Computed values

According to transition-state theory on HSE06-D3(BJ)//r²SCAN+rVV10, the reaction [CH3O3S]* + HfCp(NMe2)3 → NMe2* + [CH3O3S]Hf(C5H5)(NMe2)2 (HfCp(NMe2)3 = (cyclopentadienyl)tris(dimethylamido)hafnium) at a full inhibitor layer of methanesulfonic acid (bound by MeSO3H + OH* → CH3SO3* + H2O; 3.4 per nm²) on amorphous SiO2 with 4.1×10¹⁴ OH/cm² (A = 1.45 nm², P = 10 Pa) (remark: not checked against measurements; one patch of a glass that a learned potential made; the slab has a lower form; with estimated vibrations) has a log10 of the rate constant of desorption of the gaseous product in s⁻¹ (250 °C) of 12.9.